Computed values

Q: What does PW6B95-D3(BJ)//ωB97X-D3(BJ) give for the silylation channel of the gas-phase MoO₂I₂ + Si₂H₆ reaction leading to MoO₂(SiH₃)I + SiH₃I (remark: not checked against measurements; DFT didn't confirm the whole path; part of the path wasn't followed, so the barrier may be higher)?
A: The relative enthalpy ΔH of the singlet TS at 298 K (separated reactants as zero) is 108.2 kJ/mol.

Task: estimate the PBEsol ΔSCF on r2SCAN+rVV10 geometries result for an O atom (bonded to C; accepting an H bond from O) of intact adsorbed acetylacetone (enol) on (2×2)-O_fcc/Ir(111) at θ_O = 0.25 (at a coverage of 0.98/nm²) (remark: not checked against measurements; a bond of the surface opens).
Answer: core-level O 1s binding-energy shift (relative to O bonded to C in gaseous Hacac, after adding the adsorbate-free surface's work function) -0.93 eV

Task: estimate the transition-state theory on r2SCAN+rVV10 result for the reaction CH3* + H* → CH4(g) (recombinative desorption) at two bonded surface atoms (Ga-CH3 and N-H) on otherwise clean GaN(10-10) under +3.0% in-plane strain (in-plane supercell area 1.40 nm²) (remark: this method missed its lab check on barriers).
Answer: log10(k/s⁻¹) at 700 °C 1.8, log10(k/s⁻¹) at 900 °C 3.8 and log10(k/s⁻¹) at 1100 °C 5.2

Q: What does HSE06-D3(BJ)//r2SCAN+rVV10 give for the reaction O-H* + Ru(EtCp)2 → O-Ru(EtCp)* + EtCpH (Ru(EtCp)2 = bis(ethylcyclopentadienyl)ruthenium) at a full inhibitor layer of (dimethylamino)trimethylsilane (bound by SiMe3(NMe2) + H* → SiC3H9* + C2H7N; 2.8 per nm²), less one molecule per cell, on amorphous SiO₂ surface bearing 4.1 OH groups per nm² (in-plane cell area 1.45 nm²) (remark: not checked against measurements; one patch of a glass that a learned potential made; the slab has a lower form)?
A: The transition-state energy referenced to the reactants at infinite separation is 2.00 eV, the ΔE‡ (from the adsorbed state) is 2.84 eV, the ΔE_rxn (separated reactants → adsorbed products) is 0.99 eV and the ΔE_rxn (separated reactants → separated products) is 2.12 eV.